Computed values

Task: estimate the DFT-PBE result for the Co1 Ge2 Mo1(100) surface (P2<sub>1</sub>) (film thickness 9.6 Å).
Answer: calculated band gap E<sub>g</sub> 0.00 eV